Calculated properties

| Compound | Case | Theory | Result |
|---|---|---|---|
| intermediate in the aqueous cleavage of the Si-F bond of Si(SiH3)3-F (a cluster model of silicon after a halogen's etch) by acid hydrolysis with H3O⁺ | 4 further explicit waters, etchant at 1 mol/L, associative path; at this point: adduct | B3LYP-D4/C-PCM | Si–F(leaving group) distance 1.745 Å; length of the new Si-O bond 2.431 Å; bond angle between the newly attached and departing groups 177 ° |
| the gas-phase silylation MoO2F2 + Si2Cl6 → MoO2(SiCl3)F + SiCl3F | - | ωB97X-D3(BJ) | distance between the newly bonded Si and F atoms in the second product 1.58 Å; Si-F Mayer BO (bond formed, product 2) 1.18; Hirshfeld (stockholder) charge on the second product's Si atom 0.42 e |
| first transition state in the aqueous cleavage of the Si-F bond of Si(OH)3-F by acid hydrolysis with H3O⁺ | 1 further explicit water, etchant at 1 mol/L, associative path; at this point: Si-O forms | B3LYP-D4/C-PCM | Si–F(leaving group) distance 1.625 Å; modulus of the imaginary frequency ωi 46 cm^-1; Si···O distance for the bond being formed 2.460 Å; ∠(forming bond, bond to LG) 174 ° |
| complex of NbH2F3 with SiH3F formed when NbHF4 and SiH4 exchange ligands in the gas phase | singlet | ωB97X-D3(BJ) | silicon–fluorine distance for the bond that the reaction forms 1.65 Å; bond order (Mayer) of the Si–F bond formed on going from reactants to products 0.86 |